Computed values

Crystal & Space group & System & Functional & Remark & Result \\
\hline
monoclinic ordered Ga0.125Al0.875N & Cm, monoclinic & Zr_Al, chemically ordered alloy, 4b site, 4 N neighbors, mean bond length 1.89 Å & DD-RSH-CAM & a lower state may be missing; this method missed its lab check on levels & emission bandwidth at 300 K for hole capture by a center of charge 0 0.62 eV \\
Dy2O3 & Ia-3 & interstitial W & DD-RSH-CAM & a lower state may be missing; a charge may not be stable; this method missed its lab check on levels & spectral width of the emission at T = 300 K (e⁻ capture, initial q = +4) 0.72 eV \\
LiNbO3-type lithium metatantalate & - & Cl_O & DD-RSH-CAM & this method missed its lab check on levels & emission bandwidth at 300 K for hole capture by a center of charge 0 0.75 eV \\
3C-SiC & F-43m & interstitial Ar & DD-RSH-CAM & the carriers may be the host's own; a lower state may be missing; this method missed its lab check on levels & emission bandwidth at 300 K for hole capture by a center of charge +1 0.39 eV \\
CaF2 & Fm-3m & B on Ca's site & HSE06 & this method missed its lab check on levels & emission bandwidth at 300 K for hole capture by a center of charge -2 0.96 eV \\
diamond (carbon) & - & Ag_C & HSE06 & - & emission bandwidth at 300 K for hole capture by a center of charge -1 0.29 eV \\
cubic yttrium sesquioxide & Ia-3, cubic & Be_Y, site 8a, first coordination shell 6 × O, average site–O distance 2.28 Å & DD-RSH-CAM & this method missed its lab check on levels & spectral width of the emission at T = 300 K (e⁻ capture, initial q = 0) 0.71 eV \\
sinoite (disilicon dinitride oxide) & - & Ag_Si & DD-RSH-CAM & - & spectral width of the emission at T = 300 K (e⁻ capture, initial q = -1) 0.67 eV \\